Ca2PBr (space group R-3m), ion: Ca, by: vacancy | the learned potential PET-MAD (on structures that it relaxed and DFT didn't) | E_m for Ca vacancy migration (ML potential) 0.87 eV | activation energy for calcium migration in all three dimensions by the vacancy mechanism, from a machine-learned interatomic potential 2.45 eV
CaLu2S4 (space group Imma), ion: Ca, by: vacancy | the learned potential PET-MAD (on structures that it relaxed and DFT didn't) | E_m for Ca vacancy migration (ML potential) 0.63 eV
Ca4GeSbF (space group I4mm), ion: Ca, by: vacancy, directions: 1 | a learned potential (on structures that it relaxed and DFT didn't) | E_m for Ca vacancy migration (ML potential) 0.67 eV
matlockite-type CaHBr, ion: Ca, by: vacancy | the learned potential PET-MAD (on structures that it relaxed and DFT didn't) | E_m for Ca vacancy migration (ML potential) 1.16 eV | activation energy for calcium migration in all three dimensions by the vacancy mechanism, from a machine-learned interatomic potential 2.19 eV